Simulation summary

According to harmonic transition-state theory on rev-vdW-DF2, IrF3* dissociation to IrF2* + F* at the (100) surface of iridium (remark: this method missed its lab check on barriers; further bonds break past the saddle) has a 200 °C forward rate constant, log10(k/s⁻¹) of 9.7, a 300 °C forward rate constant, log10(k/s⁻¹) of 10.4, a 400 °C forward rate constant, log10(k/s⁻¹) of 10.8 and a log10 of the site-normalized backward rate constant in s⁻¹ at unit coverages, 300 °C of 4.9. According to HSE06 ΔSCF on r²SCAN+rVV10 geometries, an S atom (in C2H5S; bonded to C, and to Al of the surface) of reacted EtSH (split into C2H5S (on Al) and H (on O)) on bare amorphous Al2O3 (coverage 0.90 per nm²) (remark: its lab check passed, but had no case like this; one small patch, and a learned potential made the glass; other products may be lower) has a S 2p3/2 BE (vs. E_vac of the adsorbate-free surface, one-point calibration to experiment) of 167.01 eV. At the r²SCAN with a full core hole level, an O atom (of a hydroxyl; neighbours In at 2.19 Å (which has 5 O), In at 2.21 Å (6 O); H at 0.972 Å; 0.97 Å from the defect) at interstitial H (charge +1; as a hydroxyl; nearest metals In at 2.4 Å, In at 2.6 Å, Ga at 2.8 Å, In at 2.8 Å and In at 3.0 Å) in amorphous indium-gallium oxide (3:1 In:Ga) (spectral broadening 1 eV, measured ZnO peak used as the energy calibration standard) (remark: such values missed their lab check; a learned potential made the glass; includes a lasting rearrangement of the glass) shows an oxygen K-edge XAS onset (0.25 Mb cross-section threshold) of 533.10 eV, an absorption-weighted mean photon energy ⟨E⟩ at the O K edge from 528 to 548 eV of 539.07 eV, a location of the 1st of 2 maxima in the O K-edge absorption cross-section of 535.4 eV and an energy of the 2nd of 2 peaks in the O K-edge XANES of 538.2 eV. At the LAK on r²SCAN geometries level, beryllium-doped GaSb (F-43m) with a dopant concentration of 5.5×10²⁰ atoms/cm³ (3.12% of the gallium replaced) (periodically repeated neutral impurity, at the pure host's r2SCAN+rVV10 lattice constants, SOC not included) (remark: the same calculation in HSE06 missed its lab check) shows a theoretical band gap change of the undoped host at the same hole concentration in a jellium background of -0.005 eV, an upward shift of the absorption onset energy (pristine host, same hole density, uniform neutralising background) of 0.466 eV, a Drude effective mass of the pure host with as many valence-band holes on a homogeneous negative background of 0.326 mₑ and a bare plasma energy of the undoped host with the same number of holes in jellium of 1.52 eV.